Within PBEsol, a (101) film of RhAu4 (about 10 Å thick ({531} on the underlying cubic axes), with Pt for the outermost Au) (remark: doubtful) is found to have an electronic density of states near the Fermi level (within about 0.2 eV) of 1.067 states/eV per atom.

Within r²SCAN, the NbMoAl6 (010) surface in C2/m (9.7 Å film) is found to have an electronic density of states near the Fermi level (within about 0.2 eV) of 0.270 states/eV per atom, a spin polarization near the Fermi level of -0.19 % and a largest local magnetic moment (spin contribution) of 0.168 Bohr magnetons.

Within LDA, the BaIrSnGe (100) surface in P4/nmm (10.5 Å film) is found to have an electronic density of states near the Fermi level (within about 0.2 eV) of 0.477 states/eV per atom.

the Sc5TiIn6 (001) surface in Immm (13.3 Å film) was studied in vdW-DF, where its electronic density of states near the Fermi level (within about 0.2 eV) equals 0.851 states/eV per atom, its spin polarization near the Fermi level equals 2.97 % and its largest local magnetic moment (spin contribution) equals 1.240 Bohr magnetons.

the Zr3Fe (110) surface in P4/mmm (9.0 Å film) was studied in HSE06, where its electronic density of states near the Fermi level (within about 0.2 eV) equals 0.729 states/eV per atom and its spin polarization near the Fermi level equals -18.60 %.

Within r²SCAN+rVV10, the Ti2Ag5 (110) surface in I4/mmm (8.2 Å film) is found to have an electronic density of states near the Fermi level (within about 0.2 eV) of 0.716 states/eV per atom.

Within PBEsol, the SrCa2Au3 (110) surface in P4/mmm (5.1 Å film) (remark: doubtful) is found to have an electronic density of states near the Fermi level (within about 0.2 eV) of 0.768 states/eV per atom.

Within r²SCAN+SOC, Ca2Ir2In in P4/mbm is found to have an electronic density of states near the Fermi level (within about 0.2 eV) of 0.292 states/eV per atom.

Within HSE06, the YIn6 (100) surface in P4/nbm (9.8 Å film) is found to have an electronic density of states near the Fermi level (within about 0.2 eV) of 0.409 states/eV per atom.

A 2D slab of Sr2FeO3Br in P4/nmm (1 layer) was studied in rev-vdW-DF2, where its electronic density of states near the Fermi level (within about 0.2 eV) equals 0.435 states/eV per atom, its spin polarization near the Fermi level equals -78.39 % and its largest local magnetic moment (spin contribution) equals 3.409 Bohr magnetons.

Within HSE06, WPt5Cu4 in P4/mmm is found to have an electronic density of states near the Fermi level (within about 0.2 eV) of 0.409 states/eV per atom.

A (10-10)-oriented surface of cobalt (Co) in P6/mmm (11.2 Å film) was studied in HSE06 (remark: doubtful: the cells may be in different spin or electronic states, so their differences needn't come from the stated change), where its electronic density of states near the Fermi level (within about 0.2 eV) equals 0.214 states/eV per atom and its spin polarization near the Fermi level equals -2.45 %.

Within LDA, a film, in (11-20) orientation, of LaRhGe (about 8 Å thick (on the ordered crystal's own axes), with Pb for the outermost Ge) is found to have an electronic density of states near the Fermi level (within about 0.2 eV) of 0.712 states/eV per atom.

Within LDA, the RhPt4 (110) surface in I4/m (8.7 Å film) is found to have an electronic density of states near the Fermi level (within about 0.2 eV) of 1.818 states/eV per atom.

Within TM, the SrCuBi (11-20) surface in P-6m2 (18.2 Å film) is found to have an electronic density of states near the Fermi level (within about 0.2 eV) of 0.251 states/eV per atom.

A 2D slab of W2ReS3Se3 in Cm (1 layer) was studied in MS-B86bl, where its electronic density of states near the Fermi level (within about 0.2 eV) equals 0.506 states/eV per atom.

the SrNiCuSi (11-20) surface in P-6m2 (4.0 Å film) was studied in HISS (remark: doubtful), where its electronic density of states near the Fermi level (within about 0.2 eV) equals 0.683 states/eV per atom.

Within HSE06, the L11 AuCu (10-10) surface (12.2 Å film) is found to have an electronic density of states near the Fermi level (within about 0.2 eV) of 0.235 states/eV per atom.

Within r²SCAN, the (001) surface of MgRh2Si in Cmcm (17.5 Å film) is found to have an electronic density of states near the Fermi level (within about 0.2 eV) of 0.433 states/eV per atom.

Within r²SCAN+D3(BJ), a 2D slab of Hf2TaS3Te3 in Cm (2 layers) is found to have an electronic density of states near the Fermi level (within about 0.2 eV) of 0.402 states/eV per atom.

Within MS0, a film, in (110) orientation, of YScAuAg (about 10 Å thick, with Zn for the outermost Ag) is found to have an electronic density of states near the Fermi level (within about 0.2 eV) of 0.869 states/eV per atom.

A film, in (110) orientation, of CoGaGe (about 10 Å thick (on the ordered crystal's own axes), with Mn for the outermost Co) was studied in r²SCAN, where its electronic density of states near the Fermi level (within about 0.2 eV) equals 0.546 states/eV per atom, its spin polarization near the Fermi level equals 2.00 % and its largest local magnetic moment (spin contribution) equals 3.790 Bohr magnetons.

the Rh3Pt (100) surface in I4/mmm (7.6 Å film) was studied in PBEsol, where its electronic density of states near the Fermi level (within about 0.2 eV) equals 1.708 states/eV per atom.

the Sr2Ni3 (100) surface in Immm (4.2 Å film) was studied in PBEsol, where its electronic density of states near the Fermi level (within about 0.2 eV) equals 1.449 states/eV per atom.

the Fe2Co5Si (100) surface in Pbam (7.2 Å film) was studied in PBEsol, where its electronic density of states near the Fermi level (within about 0.2 eV) equals 0.944 states/eV per atom, its spin polarization near the Fermi level equals -39.31 % and its largest local magnetic moment (spin contribution) equals 2.943 Bohr magnetons.

Within GAM, the (110) surface of CoPdZn2 in P4/mmm (8.2 Å film) is found to have an electronic density of states near the Fermi level (within about 0.2 eV) of 0.863 states/eV per atom, a spin polarization near the Fermi level of -55.55 % and a largest local magnetic moment (spin contribution) of 1.669 Bohr magnetons.

the NiAgAl3 (11-20) surface in R3m (4.2 Å film) was studied in PBEsol (remark: doubtful: this method may have relaxed the cell to another structure than the given one), where its electronic density of states near the Fermi level (within about 0.2 eV) equals 0.814 states/eV per atom.

Ag4SbSe4 in C2/m was studied in HSE06 (remark: doubtful), where its electronic density of states near the Fermi level (within about 0.2 eV) equals 0.213 states/eV per atom.

The (110) surface of Ta3Ru4Al in P4/mmm (4.3 Å film) was studied in PBEsol, where its electronic density of states near the Fermi level (within about 0.2 eV) equals 0.724 states/eV per atom.

Within HSE12, the Rh5Ni (110) surface in P4/mmm (3.8 Å film) is found to have an electronic density of states near the Fermi level (within about 0.2 eV) of 1.005 states/eV per atom.

Within r²SCAN, the Fe4IrAl5 (110) surface in P4/mmm (4.1 Å film) is found to have an electronic density of states near the Fermi level (within about 0.2 eV) of 0.372 states/eV per atom, a spin polarization near the Fermi level of -3.67 % and a largest local magnetic moment (spin contribution) of 2.837 Bohr magnetons.

Within HSE06, the Ti4GaC2S (11-20) surface in P-6m2 (7.8 Å film) is found to have an electronic density of states near the Fermi level (within about 0.2 eV) of 0.373 states/eV per atom.